Simulation summary

At the M06-SX level, the point defect Hg(Zn) in MgCdZn2O4 [Pmm2, no. 25] (1 in 8) shows a theoretical max. energy gap near E_F of 2.234 eV and a theoretical gap between the highest occupied and lowest unoccupied levels of 2.234 eV.
At the HISS+SOC level, a freestanding sheet of In2Ga2S3Te3 shows a theoretical max. energy gap near E_F of 0.992 eV and a theoretical gap between the highest occupied and lowest unoccupied levels of 0.992 eV.
According to DFT-PBEsol, a freestanding sheet of HfS2 (hafnium disulfide) has a theoretical max. energy gap near E_F of 1.103 eV and a theoretical gap between the highest occupied and lowest unoccupied levels of 1.103 eV.
According to PBEsol+D3, the point defect Na(Ca) (4-fold site) in Ca3SnF2 [Cmcm, no. 63] (1 in 12) has a theoretical max. energy gap near E_F of 0.994 eV and a theoretical gap between the highest occupied and lowest unoccupied levels of 0.000 eV.